We ran HSE06+D3 on a sheet of HgNO3I in Pnma, orthorhombic (layer count 2) and found that its average nearest-neighbor distance is 1.712 Å, its z_max − z_min of the atomic positions is 10.12 Å and its avg. interlayer spacing is 6.368 Å.